Ga1 O3 Sb1 (#148)
functional: r2SCAN + SOC
spin-splitting energy ΔE (VB): 0.00 meV
spin-splitting coefficient αVB: 0.00 eV Å
spin-splitting energy ΔE (CB): 0.00 meV
spin-splitting coefficient α for conduction electrons: 0.00 eV Å

Nb2 S9 (#2)
functional: r2SCAN + SOC
spin-splitting energy ΔE (VB): 0.00 meV
spin-splitting coefficient αVB: 0.00 eV Å
spin-splitting energy ΔE (CB): 0.00 meV
spin-splitting coefficient α for conduction electrons: 0.00 eV Å

Bi1 Br6 K1 Pb1 (#163)
functional: r2SCAN + SOC
spin-splitting energy ΔE (VB): 0.00 meV
spin-splitting coefficient αVB: 0.00 eV Å
spin-splitting energy ΔE (CB): 0.00 meV
spin-splitting coefficient α for conduction electrons: 0.00 eV Å

Na4Y3ScO8 (R-3m)
functional: r2SCAN + SOC
spin-splitting energy ΔE (VB): 0.00 meV
spin-splitting coefficient αVB: 0.00 eV Å
spin-splitting energy ΔE (CB): 0.00 meV
spin-splitting coefficient α for conduction electrons: 0.00 eV Å

CdTaO3F (P21/m)
functional: r2SCAN + SOC
spin-splitting energy ΔE (VB): 0.00 meV
spin-splitting coefficient αVB: 0.00 eV Å
spin-splitting energy ΔE (CB): 0.00 meV
spin-splitting coefficient α for conduction electrons: 0.00 eV Å

C4 N6 Pb1 (#62)
functional: r2SCAN + SOC
spin-splitting energy ΔE (VB): 0.00 meV
spin-splitting coefficient αVB: 0.00 eV Å
spin-splitting energy ΔE (CB): 0.00 meV
spin-splitting coefficient α for conduction electrons: 0.00 eV Å

S3 Se1 Sn2 (#6)
functional: r2SCAN + SOC
spin-splitting energy ΔE (VB): 9 meV
spin-splitting coefficient αVB: 0.38 eV Å
spin-splitting energy ΔE (CB): 2 meV

Nb3SeBr6Cl (P3m1)
functional: r2SCAN + SOC
spin-splitting energy ΔE (VB): 2 meV
spin-splitting energy ΔE (CB): 5 meV
spin-splitting coefficient α for conduction electrons: 0.05 eV Å

K1 Mg2 Rb1 Sb2 (#99)
functional: r2SCAN + SOC
spin-splitting energy ΔE (VB): 0.00 meV
spin-splitting energy ΔE (CB): 0.00 meV

Br8 Ca1 Ga2 Hg1 (#148)
functional: r2SCAN + SOC
spin-splitting energy ΔE (VB): 0.00 meV
spin-splitting coefficient αVB: 0.00 eV Å
spin-splitting energy ΔE (CB): 0.00 meV
spin-splitting coefficient α for conduction electrons: 0.00 eV Å

K2Tl3InBr6 (C2/m)
functional: r2SCAN + SOC
spin-splitting energy ΔE (VB): 0.00 meV
spin-splitting coefficient αVB: 0.00 eV Å
spin-splitting energy ΔE (CB): 0.00 meV
spin-splitting coefficient α for conduction electrons: 0.00 eV Å

F4 Mg1 Zn1 (#12)
functional: r2SCAN + SOC
spin-splitting energy ΔE (VB): 0.00 meV
spin-splitting coefficient αVB: 0.00 eV Å
spin-splitting energy ΔE (CB): 0.00 meV
spin-splitting coefficient α for conduction electrons: 0.00 eV Å

C10H22O4 (#14)
functional: r2SCAN + SOC
spin-splitting energy ΔE (VB): 0.00 meV
spin-splitting coefficient αVB: 0.00 eV Å
spin-splitting energy ΔE (CB): 0.00 meV
spin-splitting coefficient α for conduction electrons: 0.00 eV Å

Cu2B2SeS3 (C2)
functional: r2SCAN + SOC
spin-splitting energy ΔE (VB): 4 meV
spin-splitting coefficient αVB: 0.15 eV Å
spin-splitting energy ΔE (CB): 0.00 meV

Ag2 Cd1 Se2 Si1 Te2 (#5)
functional: r2SCAN + SOC
spin-splitting energy ΔE (VB): 12 meV
spin-splitting coefficient αVB: 0.52 eV Å
spin-splitting energy ΔE (CB): 4 meV
spin-splitting coefficient α for conduction electrons: 0.35 eV Å

C12H8O2N4 (#12)
functional: r2SCAN + SOC
spin-splitting energy ΔE (VB): 0.00 meV
spin-splitting coefficient αVB: 0.00 eV Å
spin-splitting energy ΔE (CB): 0.00 meV
spin-splitting coefficient α for conduction electrons: 0.00 eV Å